Computed values

## Pt₅ZnSe (space group P4/mmm, no. 123)
r²SCAN results
volume: 16.1 Å³/atom

## BaLa₃Ga₄ (space group Pmmn, no. 59)
r²SCAN+rVV10 results
volume: 29.3 Å³/atom

## Ta₃PtGe₂C (space group Fd3̄m, no. 227)
r²SCAN results
volume: 14.5 Å³/atom

## Ba₂Sc₈Ir₅Cu₃ (space group P4/nmm, no. 129)
r²SCAN results
volume: 21.9 Å³/atom